First-principles data

gaseous InMe(hfac), name: (hexafluoroacetylacetonato)(methyl)indium | ωB97M-V//ωB97X-D3(BJ) (remark: not checked against measurements) | vertical ionization energy 7.87 eV | adiabatic ionization energy 6.66 eV | vertical electron affinity 1.67 eV | adiabatic electron affinity 2.34 eV | anion vertical detachment energy 2.91 eV
gaseous CHF2Cl, name: chlorodifluoromethane | CCSD(T)//ωB97X-D3(BJ) | vertical ionization energy 12.58 eV | adiabatic ionization energy 11.95 eV
gaseous CHF2Br, name: bromodifluoromethane | r2SCAN-D4//ωB97X-D3(BJ) (remark: this method's mean absolute error is over its lab check's limit) | vertical ionization energy 11.30 eV
gaseous Cu(OH)2, name: dihydroxocopper | PBE0-D3(BJ)//ωB97X-D3(BJ) (remark: not checked against measurements) | vertical ionization energy 10.46 eV | adiabatic ionization energy 10.16 eV
gaseous ScCl2(NHMe), name: dichloro(methylamido)scandium | PBE0-D3(BJ)//ωB97X-D3(BJ) (remark: not checked against measurements) | vertical ionization energy 9.29 eV | adiabatic ionization energy 8.58 eV | vertical electron affinity 0.88 eV | adiabatic electron affinity 1.09 eV | anion vertical detachment energy 1.30 eV
gaseous Zr(MeCp)2(OMe), name: methoxobis(methylcyclopentadienyl)zirconium | PBE0-D3(BJ)//ωB97X-D3(BJ) (remark: not checked against measurements) | vertical ionization energy 5.47 eV | adiabatic ionization energy 5.41 eV
gaseous In(OiPr), name: isopropoxoindium | r2SCAN-D4//ωB97X-D3(BJ) (remark: not checked against measurements) | vertical ionization energy 8.27 eV | adiabatic ionization energy 8.11 eV | adiabatic electron affinity 0.35 eV | anion vertical detachment energy 0.41 eV
gaseous Sn(OEt), name: ethoxotin | PBE0-D3(BJ)//ωB97X-D3(BJ) (remark: not checked against measurements) | vertical ionization energy 6.70 eV | adiabatic ionization energy 6.38 eV | vertical electron affinity 0.85 eV | adiabatic electron affinity 1.01 eV | anion vertical detachment energy 1.10 eV
gaseous Se(OEt)2, name: diethoxoselenium | PBE0-D3(BJ)//ωB97X-D3(BJ) (remark: not checked against measurements) | vertical ionization energy 8.35 eV | adiabatic ionization energy 7.90 eV | adiabatic electron affinity 0.89 eV | anion vertical detachment energy 2.63 eV
gaseous RhF2(OH), name: difluoro(hydroxo)rhodium | B2GP-PLYP-D3(BJ)//ωB97X-D3(BJ) (remark: not checked against measurements) | vertical ionization energy 10.71 eV | vertical electron affinity 2.48 eV | adiabatic electron affinity 2.98 eV | anion vertical detachment energy 3.50 eV
gaseous InH3(py), name: trihydrido(pyridine)indium | ωB97M-V//ωB97X-D3(BJ) (remark: not checked against measurements) | vertical ionization energy 9.30 eV | adiabatic ionization energy (the cation is in loosely held pieces) 7.43 eV | vertical electron affinity 0.13 eV | adiabatic electron affinity 0.58 eV | anion vertical detachment energy 0.85 eV
gaseous MoCl2(NMe2), name: dichloro(dimethylamido)molybdenum | PBE0-D3(BJ)//ωB97X-D3(BJ) (remark: not checked against measurements) | vertical ionization energy 8.08 eV | adiabatic ionization energy 7.62 eV | vertical electron affinity 0.70 eV | adiabatic electron affinity 1.27 eV | anion vertical detachment energy 2.14 eV